Simulation summary

tetragonal CoNiAl2 (P4/mmm, #123), at a pressure of 3 GPa | PBE | density of states within about 0.2 eV of the Fermi level: 0.573 states/eV per atom | mean Fermi velocity: 3.693 10⁵ m/s
cubic selenium (Pm-3m, #221) | PBE+D3(BJ) | density of states within about 0.2 eV of the Fermi level: 0.486 states/eV per atom | mean Fermi velocity: 16.07 10⁵ m/s | energy relative to the P3121 structure: 102.1 meV/atom
CuZr (Cmcm), -1.5% biaxial strain in the (100) plane | optB86b-vdW | density of states within about 0.2 eV of the Fermi level: 1.013 states/eV per atom | mean Fermi velocity: 2.399 10⁵ m/s
In5Bi3 (R3m), on the lattice of Bi3Sb5 | LAK | density of states within about 0.2 eV of the Fermi level: 0.476 states/eV per atom
tetragonal HfTaGe2 (P4/mmm, #123) | r2SCAN | density of states within about 0.2 eV of the Fermi level: 0.465 states/eV per atom | mean Fermi velocity: 5.481 10⁵ m/s
tetragonal MnFeNi6 (P4/mmm, #123), under uniaxial strain of +3% in the [001] direction | PBE | density of states within about 0.2 eV of the Fermi level: 0.733 states/eV per atom | spin polarisation near the Fermi level: -31.49 % | largest spin moment on one atom: 3.113 μB
PtAl2 (Fm-3m), on the lattice of PtIn2 | rSCAN | density of states within about 0.2 eV of the Fermi level: 0.436 states/eV per atom | mean Fermi velocity: 9.735 10⁵ m/s
LaCl (R-3m) | r2SCAN | density of states within about 0.2 eV of the Fermi level: 1.616 states/eV per atom | mean Fermi velocity: 0.973 10⁵ m/s